First-principles data

r²SCAN predicts that a (11-20) slab of CrNbC2 (about 7 Å thick (on the ordered crystal's own axes), with Zr for the outermost Cr) (remark: doubtful) has a work function of 3.4 eV.